At the r2SCAN+rVV10 level, antipolar orthorhombic Pbca ZrO2 with a lutetium cation fraction of 6.25% and a compensating oxygen-vacancy concentration of 1.56% of O sites (clamped to the polar phase's (001) plane at +2% biaxial strain, in its own lowest orientation, one quasi-random Zr30Lu2O63 cell) shows an effective coordination number (ECN) of Lu of 6.4, an average first-shell bond length of Lu of 2.234 Å, an effective coordination number (ECN) of Zr of 6.7, an average first-shell bond length of Zr of 2.159 Å, an effective coordination number (ECN) of O of 3.4 and an average first-shell bond length of O of 2.160 Å.